According to ωB97M-V/SMD//B3LYP-D4, the fifth transition state in the aqueous cleavage of the Si-O bond of Si(OH)3-OGa(OH)2(H2O) (a cluster model of a silicate of Ga) by HF with H3O⁺ (3 further explicit waters, etchant at 1 mol/L, its parts already together, associative path; at this point: Si-O breaks) has a Si-O Wiberg bond order (bond to the leaving group) of 0.08.
According to ωB97M-V/SMD//B3LYP-D4, the second intermediate in the aqueous cleavage of the Si-O bond of SiH(OSiH3)2-OSiH3 (a cluster model of hydrogen silsesquioxane) by HF2⁻ (3 further explicit waters, etchant at 1 mol/L, associative path; at this point: adduct) has a Si-O Wiberg bond order (bond to the leaving group) of 0.68, an IAO partial charge of the central Si of 1.67 e, a net atomic charge of the leaving O from IAO population analysis of -1.00 e and a Wiberg bond order (WBO) of the new silicon–fluorine bond of 0.48.
At the ωB97M-V/SMD//B3LYP-D4 level, the third transition state in the aqueous cleavage of the Si-O bond of Si(OH)3-OC(O)CH3 (a cluster model of deposited SiO2) by water (helped by H3PO4) (3 further explicit waters, etchant at 1 mol/L, associative path; at this point: Si-O breaks) shows a Si-O Wiberg bond order (bond to the leaving group) of 0.23, an IAO partial charge of the central Si of 1.90 e and a net atomic charge of the leaving O from IAO population analysis of -0.64 e.
According to ωB97M-V/SMD//B3LYP-D4, the first transition state in the aqueous cleavage of the Si-O bond of Si(NH2)2(OH)-OSiH3 (a cluster model of silicon oxynitride) by OH⁻ with N(CH3)4⁺ (3 further explicit waters, etchant at 1 mol/L, its parts already together, associative path; at this point: Si-O forms) has a Si-O Wiberg bond order (bond to the leaving group) of 0.67, an IAO partial charge of the central Si of 1.81 e, a net atomic charge of the leaving O from IAO population analysis of -1.02 e and a Si-O WBO (bond being formed) of 0.14.
According to ωB97M-V/SMD//B3LYP-D4, the first intermediate in the aqueous cleavage of the Si-O bond of Si(NH2)(OH)2-OSiH3 (a cluster model of silicon oxynitride) by two HF (3 further explicit waters, etchant at 1 mol/L, its parts already together, associative path; at this point: adduct) has a Si-O Wiberg bond order (bond to the leaving group) of 0.68, an IAO partial charge of the central Si of 1.91 e, a net atomic charge of the leaving O from IAO population analysis of -1.03 e and a Wiberg bond order (WBO) of the new silicon–fluorine bond of 0.51.
At the ωB97M-V/SMD//B3LYP-D4 level, the second transition state in the aqueous cleavage of the Si-O bond of Si(NH2)(OH)2-OSiH3 (a cluster model of silicon oxynitride) by water (helped by NH3) (3 further explicit waters, etchant at 1 mol/L, associative path; at this point: Si-O breaks) shows a Si-O Wiberg bond order (bond to the leaving group) of 0.19, an IAO partial charge of the central Si of 1.83 e and a net atomic charge of the leaving O from IAO population analysis of -1.02 e.
At the ωB97M-V/SMD//B3LYP-D4 level, the fourth transition state in the aqueous cleavage of the Si-O bond of Si(OH)2F-OH by water (3 further explicit waters, in pure water, associative path; at this point: Si-O breaks) shows a Si-O Wiberg bond order (bond to the leaving group) of 0.21, an IAO partial charge of the central Si of 1.95 e and a net atomic charge of the leaving O from IAO population analysis of -0.76 e.
At the ωB97M-V/SMD//B3LYP-D4 level, transition state 3 in the aqueous-phase Si–O scission of the SiO₂ model cluster Si(OH)₂F-OSiH₃ by HF (6 further explicit waters, etchant at 1 mol/L, associative path; at this point: Si-O breaks) shows a Si-O Wiberg bond order (bond to the leaving group) of 0.24, an IAO partial charge of the central Si of 2.00 e and a net atomic charge of the leaving O from IAO population analysis of -0.88 e.